Simulation summary

bilayer of ZrSSe (S-Zr-Se from the bottom) on ZrSSe (Se-Zr-S from the bottom) sliding from AcB CaB to AcB AbC stacking, stacking listed bottom to top, anions in uppercase | rev-vdW-DF2 (remark: the same calculation in r2SCAN+rVV10 missed its lab check; sensitive to the choice of valence shells) | domain wall width w_shear (FK model) 4.54 nm
Ga₂SeTe (GaSe structure) bilayer, layers ordered Te-Ga-Ga-Se then Se-Ga-Ga-Te going up, under AbbA BccB → AbbA CaaC sliding, stacking listed bottom to top, anions in uppercase | optB86b-vdW (remark: the same calculation in r2SCAN+rVV10 missed its lab check; sensitive to the choice of valence shells) | domain wall width w_shear (FK model) 3.81 nm
WSSe bilayer on the AbA BcB-to-AbA CaC sliding path, upper layer S-W-Se and lower layer Se-W-S (bottom to top), layers pressed together at 8 GPa, registry given from bottom to top, anions as capital letters | rev-vdW-DF2 (remark: the same calculation in r2SCAN+rVV10 missed its lab check; sensitive to the choice of valence shells) | domain wall width w_shear (FK model) 2.11 nm